Computed values

Calculations on the reaction Co(CO)2* + H2 → CoH(CO)2* + H* (with that H on an atom that held the fragment) on methylated amorphous SiO2 (a model of SiOCH), with 2.8 Si-CH3 and 1.4 OH per nm², carrying the product of O-H* + CoCp(CO)2 → O-Co(CO)2* + CpH (in-plane cell area 1.45 nm²) with r2SCAN+rVV10 (remark: not checked against measurements; one patch of a glass that a learned potential made; the slab may have a lower form) yield an energy barrier with respect to the adsorbed state of 0.47 eV.